Computed values

KBS2 (R-3c) / r2SCAN+rVV10 (remark: doubtful: it includes the strain energy of another functional's geometry) / formation energy per atom -1.06 eV per atom
stannite-type SnCdCu2Se4, substitutional Nb impurity at the Cu site, sublattice concentration 1/8 / r2SCANh (remark: doubtful: the moment doesn't fit the electron count, so bands are partly filled on this k-mesh) / calculated HOMO-LUMO energy gap ΔEHL 0.000 eV / net spin magnetisation per cell 0.750 μ_B / largest local magnetic moment (spin contribution) 0.915 μ_B
GaPSe4 (P-42c, No. 112), substitutional S impurity at the Se site, sublattice concentration 1/32 / DD-RSH-CAM / calculated max. energy gap near EF 2.768 eV / calculated HOMO-LUMO energy gap ΔEHL 2.768 eV
TiWZr2Te8 (C2/m, No. 12), two-dimensional (2D) nanosheet, N = 2 layers / LDA / D(E) averaged from about 0.2 eV below to about 0.2 eV above EF 0.625 states/eV per atom
(11-20)-oriented Ta2SrO6 surface (P-31m, No. 162), 10.6 Å thick film / HSE06 / calculated minimum direct band gap 5.897 eV [experimental value: bulk Ta2SrO6 (orthorhombic, Pnma): band gap = 4.4 eV]
NiCoFe3, film, in (11-20) orientation,, thickness of about 7 Å, with substitution of the outermost Fe by Mn / PBEsol / ⟨dNN⟩ 2.375 Å / geometric thickness (center to center of the outermost atoms) 6.751 Å / nearest-neighbour separation between a substitutional atom and the host film 2.405 Å
Cu2GeS3 (Imm2), Na substituting for Cu, 10% Na / r2SCAN / D(E) averaged from about 0.4 eV below to about 0.4 eV above EF 0.113 states/eV per atom
CoCr4InSe8 (F-43m, No. 216), neutral Cu interstitial, 28 atoms per supercell, pure elements as reference / HSE06 (remark: doubtful: it includes the strain energy of another functional's geometry) / defect formation energy 1.54 eV
GeSi11 (C222, No. 21), neutral Li interstitial, 24 atoms/cell / r2SCAN / largest displacement of a host atom 0.074 Å
Zr4C2TeSe (P-6m2, No. 187) / r2SCAN+SOC (remark: doubtful: it includes the strain energy of another functional's geometry) / formation energy per atom -1.25 eV per atom
Ga2AlCuIr4 (Amm2, No. 38) / PBEsol / D(E) averaged from about 0.4 eV below to about 0.4 eV above EF 0.388 states/eV per atom / mixing enthalpy with respect to I4/mmm Ir4CuGa3 and I4/mmm Ir4CuAl3 1.449 meV per atom
Ga7AlP3As5 (Cm), Bi substituting for As (site 4 of 5), 1 in 10 / GLLB-SC / calculated max. energy gap near EF 1.116 eV / calculated HOMO-LUMO energy gap ΔEHL 1.116 eV
MgTi2Mo (P4/mmm), (110) surface, 11.4 Å film / r2SCAN / work function 4.27 eV
V2Se (P4/nmm), sheet, 1 layer / rVV10 / work function 4.17 eV
beta-PbO (Pbcm) / r2SCAN+D3(BJ) / formation energy per atom -1.29 eV per atom [experimental value: formation enthalpy = -218 kJ/mol, or -1.13 eV/atom (298 K, yellow form)]
(010)-oriented AlGaPSb surface (Cm, No. 8), 6.1 Å thick film / PBEsol / calculated minimum direct band gap 0.676 eV
LiAg3Cl4 (I-42m), (100) surface, 8.7 Å film / r2SCAN / ionization potential (IP) 7.34 eV
CuNiCo4 (R3, No. 146), substitutional Rh impurity at the Co site (next to 6 Co, 3 Cu and 3 Ni), sublattice concentration 1/16 / PBEsol / substitution energy 0.11 eV
GeCr2VSe6 (R3, No. 146), substitutional Pb impurity at the Cr site (site 2 of 2), sublattice concentration 1/8 / PBEsol+DMFT / long-time d-shell moment in the paramagnet (maximum over sites) 3.370 μ_B / maximum instantaneous local moment of a d shell 3.585 μ_B
WP2 (Cmc21), Rh substituting for W, 1 in 12 / PBEsol / D(E) averaged from about 0.4 eV below to about 0.4 eV above EF 0.209 states/eV per atom
Pd5ScS (P4/mmm, No. 123), neutral Pd monovacancy (11-fold site), 28 atoms per supercell, pure elements as reference / r2SCAN+rVV10+SOC / defect formation energy 1.12 eV
Pd9MnSc2 (P4/mmm, No. 123) / HSE06 / D(E) averaged from about 0.4 eV below to about 0.4 eV above EF 0.512 states/eV per atom / spin polarization near EF -10.31 % / largest local magnetic moment (spin contribution) 4.518 μ_B
Zn7Se6Te (Imm2) / rev-vdW-DF2 / calculated max. energy gap near EF 0.752 eV / calculated HOMO-LUMO energy gap ΔEHL 0.752 eV
Al2NP (P3m1, No. 156) / HISS / calculated max. energy gap near EF 1.126 eV / calculated HOMO-LUMO energy gap ΔEHL 1.126 eV